1. monoclinic La4PtRu2 (space group Cc): r2SCAN nearest neighbours (La–Ru) 2.49 Å, nearest neighbours (La–Pt) 2.96 Å
2. AlTi3S6 (space group C2/c): r2SCAN nearest neighbours (Al–S) 2.39 Å, nearest neighbours (Ti–S) 2.39 Å